Computed values

- Ni5 Sb1 Te2 in I4/mmm: GGA-PBEsol heat of formation -0.22 eV per atom
- Ag4 S5 Te1 in I4/m: r²SCAN heat of formation -0.04 eV per atom
- strontium zinc zirconium oxide SrZnZr7O16 in P1: r2SCAN0 heat of formation -3.55 eV per atom
- Cu1 Ge2 O8 Tm2 in Cm: HSE heat of formation -2.42 eV per atom
- SrMgF4 in Cmc21: r2SCAN+rVV10 heat of formation -4.06 eV per atom
- Ca1 Cl1 Ga1 O2 in C2/m: r2SCAN+rVV10 heat of formation -2.61 eV per atom
- B1 Ga1 P2 in I-42d: r²SCAN heat of formation -0.37 eV per atom
- holmium rhodium antimonide Ho6RhSb2 in P-62m: r2SCAN+rVV10 heat of formation -0.90 eV per atom
- silver platinum iridium selenide Ag2Pt3IrSe8 in R-3m: r2SCAN+rVV10 heat of formation -0.34 eV per atom
- Ti-Al-Bi compound Ti4AlBi2 in I4/mcm: r²SCAN heat of formation -0.33 eV per atom
- BiSc16Ge15O56 in R-3m: r²SCAN heat of formation -2.71 eV per atom
- potassium silver telluride KAgTe in P4/nmm: r²SCAN heat of formation -0.75 eV per atom